Within vdW-DF-cx, monoclinic In1 Sb3 Se2 Te4 [Cm, monoclinic] is found to have a volume of 30.7 Å³ per atom. Within PBE, orthorhombic Ge2 Ti1 Zr1 [Amm2, orthorhombic] (under uniaxial strain of -0.75% in the [100] direction) is found to have a density of states within about 0.2 eV of the Fermi level of 0.451 states/eV per atom, an energy relative to the unstrained cell of 0.346 meV/atom and a uniaxial stress, positive in tension of -0.779 GPa. CsCl-type BeCo was studied in PW91, where its density of states within about 0.2 eV of the Fermi level equals 0.929 states/eV per atom, its mean Fermi velocity equals 3.585 10⁵ m/s and its largest spin moment on one atom equals 0.309 μB. Within PBE+SOC, ZrCu [P4/nmm] is found to have a density of states within about 0.2 eV of the Fermi level of 0.591 states/eV per atom and a mean Fermi velocity of 4.721 10⁵ m/s.